[transition-state theory on r2SCAN+rVV10 (no better than guessing on published processes)] clean Ru(0001) vs. SiOCH modelled as methylated a-SiO2 with 2.8 Si-CH3/nm² and 1.4 OH/nm², initial uptake of (benzene)(1,3-cyclohexadiene)ruthenium after the inhibitor (dimethylamino)trimethylsilane (100 Pa; a layer with a one-molecule gap in each cell wherever it stays, which leaves SiOCH with none), gas-phase precursor at a pressure of 10 Pa (remark: this method missed its lab check on sticking probabilities; first steps on ideal surfaces, not a film's selectivity; one patch of a glass that a learned potential made; the limits are for a further step that takes 1 s or no time; the slab may have a lower form; this approach missed its lab check on selectivity; uptake on Ru(0001) may be too high; uptake on SiOCH may be too low): lower limit of log10 of the uptake-rate ratio Ru(0001)/SiOCH at 150 °C = 9.9, lower limit of log10 of the uptake-rate ratio Ru(0001)/SiOCH at 250 °C = 9.2, lower limit of log10 of the uptake-rate ratio Ru(0001)/SiOCH at 350 °C = 8.8, upper limit of log10(R_Ru(0001)/R_SiOCH) for uptake at 150 °C = 12.4, upper limit of log10(R_Ru(0001)/R_SiOCH) for uptake at 250 °C = 13.8, upper limit of log10(R_Ru(0001)/R_SiOCH) for uptake at 350 °C = 14.7